crystal & functional & remark & exchange rate per path with a surface atom at 25 °C [s⁻¹] & exchange rate per path with a surface atom at 100 °C [s⁻¹] & exchange rate per path with a surface atom at 250 °C [s⁻¹] & exchange rate per path with a surface atom at 400 °C [s⁻¹] \\
\hline
hafnium adatom on gold (111) & transition-state theory on r²SCAN+rVV10 & this method missed its lab check on barriers; the adatom is metastable, as it's lower once it enters or rearranges the surface; the prefactor is assumed, and may be tenfold off & 3.6e+08 & 2.2e+09 & 1.7e+10 & 5.3e+10 \\
Al/Cu(110) (single adatom, 1.5% biaxial compression) & transition-state theory on r²SCAN+rVV10 & not checked against measurements; the prefactor is assumed, and may be tenfold off & 8e+08 & 4.3e+09 & 3e+10 & 8.8e+10 \\